Simulation summary

At the rVV10 level, trigonal Ti₃S₂Se₄ (P3̄m1) shows a DOS near EF (about ±0.2 eV) of 0.317 states/eV per atom.
According to r²SCAN, trigonal Ta₂NbSi₂C₅ (P3m1) has a DOS near EF (about ±0.2 eV) of 0.383 states/eV per atom.
According to r2SCAN+SOC, trigonal Ta₆CN₂ (P3̄1m) has a DOS near EF (about ±0.2 eV) of 0.307 states/eV per atom.
According to PBEsol, Si5C (P3m1) (-0.8% biaxial strain in the (0001) plane) has a DOS near EF (about ±0.2 eV) of 0.152 states/eV per atom, a strain-induced change in total energy of 1.172 meV atom⁻¹ and a mean in-plane stress σ∥ (positive = tensile) of -1.472 GPa.
According to r2SCAN+D3(BJ)-ATM, TiZrSn2As2 (P4mm) has a DOS near EF (about ±0.2 eV) of 0.446 states/eV per atom.
At the PBEsol level, triclinic LaPdO₄ (P1̄) shows a DOS near EF (about ±0.2 eV) of 0.610 states/eV per atom, an isotropic shear modulus μ (Hill approximation) of 34.88 GPa, an aggregate Young's modulus Y (VRH) of 93.62 GPa, a Poisson's ratio (Hill) of 0.342, a longitudinal sound velocity vl (polycrystalline) of 4.827 km/s and a S-wave velocity of the polycrystalline material of 2.365 km/s.
At the HSE06+D3(BJ) level, trigonal HfTe₂ (P3̄m1) (under 1 GPa) shows a DOS near EF (about ±0.2 eV) of 0.188 states/eV per atom and a Fermi velocity averaged over the Fermi surface of 5.057 10⁵ m/s.
At the r²SCAN level, SrZn2In (F-43m) shows a DOS near EF (about ±0.2 eV) of 0.331 states/eV per atom, a Drude plasma energy ħω_p averaged over directions of 6.385 eV and a mean ρ0 × λ over crystal directions of 13.10 10⁻¹⁶ Ω m².
According to HSE06, cubic Hf₃ZrCN₃ (Pm3̄m) (+0.8% isotropic strain within the (110) plane) has a DOS near EF (about ±0.2 eV) of 0.218 states/eV per atom, a strain-induced change in total energy of 2.772 meV atom⁻¹ and a mean in-plane stress σ∥ (positive = tensile) of 4.662 GPa.
According to optPBE-vdW, CaPt3B (P4mm) has a DOS near EF (about ±0.2 eV) of 0.348 states/eV per atom.
According to PBEsol, A15 V3Pd (Pm-3n) has a DOS near EF (about ±0.2 eV) of 1.610 states/eV per atom, an isotropic shear modulus μ (Hill approximation) of 84.91 GPa, an aggregate Young's modulus Y (VRH) of 225.3 GPa, a C11 of 379.3 GPa, a C12 of 135.0 GPa and a C44 of 66.32 GPa.
At the r²SCAN level, Sc2N (R-3m) shows a DOS near EF (about ±0.2 eV) of 0.668 states/eV per atom, a Fermi velocity averaged over the Fermi surface of 2.992 10⁵ m/s, a Drude plasma energy ħω_p averaged over directions of 3.545 eV, a basal-plane Drude plasma energy ħω_p of 4.098 eV, a bare c-axis plasma frequency ωp,c of 2.029 eV and a mean ρ0 × λ over crystal directions of 12.93 10⁻¹⁶ Ω m².
According to SOGGA11, Ti3TaIn2 (P4/mmm) (at 10 GPa) has a DOS near EF (about ±0.2 eV) of 0.695 states/eV per atom.
According to r2SCAN+SOC, NiAu2CuSn2 (Immm) (+2.25% uniaxial strain along [001], other dimensions held) has a DOS near EF (about ±0.2 eV) of 0.415 states/eV per atom.
At the HSE06 level, Hf2Ta2Al3 (P6/mmm) shows a DOS near EF (about ±0.2 eV) of 0.421 states/eV per atom, an isotropic shear modulus μ (Hill approximation) of 92.40 GPa, an aggregate Young's modulus Y (VRH) of 228.9 GPa, a C11 of 313.8 GPa, a C12 of 70.77 GPa and a C13 of 84.00 GPa.
At the PBEsol level, HfZrP2S2 (Imm2) (on the lattice of HfZrAs2S2) shows a DOS near EF (about ±0.2 eV) of 0.174 states/eV per atom.
According to r²SCAN, tetragonal Mg₄RhAg (P4/mmm) (under 3 GPa) has a DOS near EF (about ±0.2 eV) of 0.265 states/eV per atom.
At the r2SCAN-L level, Mg4NiRh (Cmmm) (-3% biaxial strain in the (010) plane, other dimensions held) shows a DOS near EF (about ±0.2 eV) of 0.368 states/eV per atom, a strain-induced change in total energy of 17.00 meV atom⁻¹ and a mean in-plane stress σ∥ (positive = tensile) of -5.614 GPa.
According to mBEEF, orthorhombic LaZnGaAl₂ (Imm2) has a DOS near EF (about ±0.2 eV) of 0.268 states/eV per atom.
At the HSE06 level, monoclinic ordered Sn₀.₅Ge₀.₅ (C2/m) shows a DOS near EF (about ±0.2 eV) of 0.378 states/eV per atom and a Fermi velocity averaged over the Fermi surface of 10.41 10⁵ m/s.
At the SCAN level, tetragonal MgSc₂Ti (P4/mmm) shows a DOS near EF (about ±0.2 eV) of 0.907 states/eV per atom and a Fermi velocity averaged over the Fermi surface of 2.220 10⁵ m/s.
According to rSCAN, tetragonal Ta₂Si (I4/mcm) has a DOS near EF (about ±0.2 eV) of 0.508 states/eV per atom.
According to PBEsol, cubic Pt₆AuSb (Fm3̄m) has a DOS near EF (about ±0.2 eV) of 0.850 states/eV per atom.
At the r²SCAN level, cubic PtMn (Pm3̄m) (remark: not the ground state) shows a DOS near EF (about ±0.2 eV) of 0.443 states/eV per atom, a Fermi velocity averaged over the Fermi surface of 7.418 10⁵ m/s, a spin polarization near the Fermi level of -31.72 % and a max. atomic spin moment ms of 4.183 Bohr magnetons. Experiment gives PtMn (P4/mmm) an ordered moment of 4.3 μB (for Mn, neutron diffraction).
At the PBEsol level, monoclinic MoGeSi (C2/m) shows a DOS near EF (about ±0.2 eV) of 0.131 states/eV per atom, an isotropic shear modulus μ (Hill approximation) of 169.1 GPa, an aggregate Young's modulus Y (VRH) of 395.6 GPa, a Drude plasma energy ħω_p averaged over directions of 2.339 eV, a mean ρ0 × λ over crystal directions of 51.90 10⁻¹⁶ Ω m² and a Poisson's ratio (Hill) of 0.170.
According to revTPSS, BaCu2Ga2 (I4/mmm) has a DOS near EF (about ±0.2 eV) of 0.506 states/eV per atom.
According to TM, trigonal Ru₂Ni (P3̄m1) (+2.4% biaxial strain in (0001), no Poisson relaxation) has a DOS near EF (about ±0.2 eV) of 1.486 states/eV per atom, a Fermi velocity averaged over the Fermi surface of 3.419 10⁵ m/s, a strain-induced change in total energy of 29.27 meV atom⁻¹ and a mean in-plane stress σ∥ (positive = tensile) of 15.23 GPa.
According to r2SCAN+SOC, RhPt2Ge2 (P-3m1) has a DOS near EF (about ±0.2 eV) of 0.525 states/eV per atom.
According to TM, tetragonal ZrS (P4/nmm) (+0.8% isotropic strain within the (110) plane) has a DOS near EF (about ±0.2 eV) of 0.687 states/eV per atom, a strain-induced change in total energy of 2.263 meV atom⁻¹ and a mean in-plane stress σ∥ (positive = tensile) of 2.458 GPa.
According to OFR2, Nb2Ta3 (C2/m) has a DOS near EF (about ±0.2 eV) of 1.413 states/eV per atom.
According to OFR2, tetragonal LaAg₂Al₂ (I4/mmm) (under 1.5 GPa) has a DOS near EF (about ±0.2 eV) of 0.608 states/eV per atom.
At the PBEsol level, Pd5ZnSe (P4/mmm) shows a DOS near EF (about ±0.2 eV) of 0.255 states/eV per atom.